Simulation summary

Ti3Sn (space group Pm-3m), K substituting for Ti, 1 in 24
functional: r2SCAN meta-GGA
lattice parameter along the a axis: 4.190 Å
mean dopant-site bond length (CN = 12): 3.086 Å
per-atom volume change ΔV/V_0: 2.570 %